Within PBEsol+D3, a neutral Mg vacancy (site 2 of 3) in MgCdS2 [P3m1] (48-atom cell, from the pure elements) (remark: doubtful: it includes the strain energy of another functional's geometry) is found to have a formation energy of 6.13 eV.
the niobium nickel silicide NbNiSi$_{2}$ [P4/nmm, tetragonal] was studied in WC, where its density of states within about 0.2 eV of the Fermi level equals 0.735 states/eV per atom and its largest spin moment on one atom equals 0.025 μB.
Within LAK, CN$_{2}$RuTa$_{2}$ [Pm, monoclinic] is found to have a density of states within about 0.4 eV of the Fermi level of 0.456 states/eV per atom.
Within DFT (PBEsol), MnO$_{6}$PbTe [P312, trigonal] (remark: not the ground state) is found to have a bulk modulus of 108 GPa.
Substitutional cadmium on the calcium site in calcium palladium arsenide Ca$_{2}$Pd$_{6}$As$_{3}$ [P31m, trigonal] (1 in 6) was studied in hybrid DFT (HSE06), where its density of states within about 0.4 eV of the Fermi level equals 0.221 states/eV per atom.
Within hybrid DFT (HSE06), substitutional cobalt on the ruthenium site in ruthenium silver fluoride RuAgF$_{6}$ [P-31c, trigonal] (1 in 6) is found to have a calculated widest gap near the Fermi level of 1.131 eV, a calculated gap between filled and empty levels of 0.210 eV, a net spin moment of the cell of 17 μB and a largest spin moment on one atom of 1.911 μB.
Within DFT (PBEsol), Hf2C [R-3m] is found to have a volume of 16.0 Å³/atom.
Within r2SCAN+D3(BJ)-ATM, a neutral yttrium vacancy in CMo$_{2}$Si$_{2}$Y [P4/mmm, tetragonal] (48-atom cell) is found to have a density of states within about 0.4 eV of the Fermi level of 0.469 states/eV per atom.